DFT results

compound; symmetry; system; theory; remark; result
ZrTi3O8; P1, no. 1; (001) biaxial strain, ε = -1%; GGA-PBE; -; "a-axis length 3.843 Å; unit-cell parameter b 5.621 Å; cell length c 7.772 Å; density 4.066 g/cm3; mean nearest-neighbour distance 1.931 Å; distance from oxygen to the closest atom in its first coordination shell 1.875 Å"
YVCoAu; Amm2, no. 38; at a pressure of 5 GPa; GGA-PBE; -; "a-axis length 4.369 Å; unit-cell parameter b 3.179 Å; cell length c 10.45 Å; density 9.054 g/cm3; mean nearest-neighbour distance 2.477 Å; distance from vanadium to the closest atom in its first coordination shell 2.270 Å"
Fe6SnAs; P-6m2, no. 187; -; GGA-PBE; -; "a-axis length 5.346 Å; cell length c 4.288 Å; density 8.272 g/cm3; mean nearest-neighbour distance 2.544 Å; distance from iron to the closest atom in its first coordination shell 2.449 Å; longest Fe–neighbour distance in the first coordination sphere 2.898 Å"
MnFeNi2; Pmmm, no. 47; -; GGA-PBEsol; not the ground state; "a-axis length 2.442 Å; unit-cell parameter b 3.550 Å; cell length c 4.901 Å; density 8.917 g/cm3; mean nearest-neighbour distance 2.442 Å; distance from iron to the closest atom in its first coordination shell 2.442 Å"